Calculations on crystalline Mo3VC4 in contact with a-HfO2 with DFT-r2SCAN (remark: a learned potential made the glass) yield a workfunction of the detached gate metal of 4.146 eV and an unrelaxed work of separation of 1.268 J/m².

Calculations on the hexagonal ZnS(0001)A [4H polytype]/rhombohedral GeSb2Te4(0001) heterojunction with r²SCAN+rVV10 with HSE06 band edges yield a valence band offset (ZnS relative to GeSb2Te4) of -1.89 eV.